DFT results

AlGaMgO₄(11-20) [No. 160], thickness t = 7.9 Å by GGA-PBEsol => average distance from each atom to its closest neighbor 1.894 Å, slab thickness d between the centres of the outermost atoms 6.977 Å, closest atom–atom distance 1.819 Å
β-Sn3N4 [P63/m], (0001) surface, 6.9 Å film by GGA-PBEsol => average distance from each atom to its closest neighbor 2.062 Å, slab thickness d between the centres of the outermost atoms 7.355 Å, closest atom–atom distance 2.045 Å
InGaAlAs₃(010) [No. 8], thickness t = 4.2 Å by GGA-PBE => average distance from each atom to its closest neighbor 2.463 Å, slab thickness d between the centres of the outermost atoms 2.631 Å, closest atom–atom distance 2.423 Å
Ga2CO [P3m1], (11-20) surface, 6.6 Å film by GGA-PBEsol => average distance from each atom to its closest neighbor 1.914 Å, slab thickness d between the centres of the outermost atoms 5.342 Å, closest atom–atom distance 1.886 Å
Li₂ReCl₆ [No. 148], 2D sheet, 2 monolayers by PBE+D3(BJ) => average distance from each atom to its closest neighbor 2.403 Å, vertical distance between the top and bottom atoms 8.541 Å, mean interlayer distance 5.797 Å
AlIn₅N₆(10-10) [No. 157], thickness t = 15.8 Å by GGA-PBE => average distance from each atom to its closest neighbor 2.048 Å, slab thickness d between the centres of the outermost atoms 14.32 Å, closest atom–atom distance 1.891 Å
TiP-type hafnium phosphide(11-20), thickness t = 9.1 Å by r2SCAN meta-GGA => average distance from each atom to its closest neighbor 2.513 Å, slab thickness d between the centres of the outermost atoms 7.705 Å, closest atom–atom distance 2.447 Å
InGaNAs(11-20) [No. 160], thickness t = 5.7 Å by GGA-PBE => average distance from each atom to its closest neighbor 2.102 Å, slab thickness d between the centres of the outermost atoms 4.619 Å, closest atom–atom distance 1.864 Å
InGa₅N₆(10-10) [No. 157], thickness t = 14.6 Å by GGA-PBEsol => average distance from each atom to its closest neighbor 1.929 Å, slab thickness d between the centres of the outermost atoms 13.40 Å, closest atom–atom distance 1.831 Å
MnReS4 [P-1], sheet, 2 layers by PBE+D3(BJ) (remark: doubtful) => average distance from each atom to its closest neighbor 2.285 Å, vertical distance between the top and bottom atoms 9.238 Å, mean interlayer distance 5.920 Å
lanthanum monoselenide, (110) thin film, ca. 8 Å thick, outermost lanthanum exchanged for yttrium by GGA-PBEsol => average distance from each atom to its closest neighbor 2.871 Å, vertical distance between the top and bottom atoms 6.412 Å, minimum distance d_min from a substitution site to any atom in the rest of the slab 2.731 Å
Hf₂Sn₂Se₃S₅ [No. 8], 2D sheet, 2 monolayers by PBE+D3(BJ) => average distance from each atom to its closest neighbor 2.584 Å, vertical distance between the top and bottom atoms 9.191 Å, mean interlayer distance 5.934 Å